First-principles data

wurtzite ZnO (P63mc), (10-10) facet, 11.2 Å thick layer; RPBE+D3; calculated smallest direct gap: 0.972 eV; vs lab value: bulk ZnO (wurtzite, P63mc): band gap = 3.2 eV